formula, symmetry, system, method, remark, isotropic ¹¹⁵In hyperfine coupling a [MHz], axial ¹¹⁵In hyperfine coupling b (A∥ = a + 2b) [MHz]
IGZO, #10, "Zn_Ga–Zn_Ga center, Ga and Zn ordered in rows, charge +1, spin 3/2, about Cs symmetry, nucleus: In with 6 O at 2.15 to 2.23 Å, 6.59 Å from the atom with the most spin", HSE, the isotropic part lacks core polarization, -15.8, 0.23
bixbyite indium oxide, #206, "point defect Ca_In, charge 0, spin 1/2, on the In site with 6 O at a mean 2.18 Å, about C1 symmetry, nucleus: In with 6 O at 2.13 to 2.29 Å, 4.83 Å from the atom with the most spin", PBEsol on HSE06 geometries, "a lower, rearranged state exists; the isotropic part lacks core polarization", -61.9, 2.41
indium phosphide, -, "point defect P_i, charge +2, spin 1/2, about C3v symmetry, nucleus: In with 4 P at 2.53 to 2.75 Å, 5.04 Å from the atom with the most spin, mean of 3 alike", PBEsol on HSE06 geometries, this charge is never the stable one; the isotropic part lacks core polarization, 9.30, 1.97